Computed values

Task: estimate the HSE06 with spin–orbit coupling result for p-type conduction in ZnSrTeO5 (space group C2/c, monoclinic).
Answer: maximum S²σ/τ at room temperature 23 ×10¹⁰ W/(m K² s), maximum S²σ/τ at 600 K 34 ×10¹⁰ W/(m K² s) and maximum S²σ/τ at 900 K 35 ×10¹⁰ W/(m K² s)

Q: What does r2SCAN with spin–orbit coupling give for electrons in AgZnInSe3 (space group Cm) (remark: The undoped crystal's own electrons and holes change the coefficient by 10 μV/K or more up to 10¹⁸ per cm³ at 600 K and up to 10¹⁸ at 900 K, and the second set's often at heavier doping and lower temperature too. Those values hang on the gap, and on giving electrons and holes the same relaxation time. r2SCAN usually makes a gap too narrow. HSE06 gives these bands a gap of 0.93 eV)?
A: The Seebeck coefficient at room temperature and a carrier concentration of 1e+18 cm⁻³ is -189 uV/K and the Seebeck coefficient at room temperature and a carrier concentration of 1e+19 cm⁻³ is -63 uV/K.

Q: What does r2SCAN meta-GGA give for AgTeO5N (space group Pbcn, orthorhombic)?
A: The highest infrared-active longitudinal optical mode frequency is 1412 cm⁻¹.

Q: What does HSE06 hybrid DFT give for strontium monoaluminate (space group P6_3, hexagonal)?
A: The high-frequency relative permittivity is 2.68, the refractive index is 1.64, the birefringence Δn is 0.010, the normal-incidence reflectivity from ε∞ is 0.058 and the αe is 8.23 Å³ per formula unit.
Measurements on SrAl2O4 (P21) find a refractive index of 1.649 (at 589 nm, least principal value).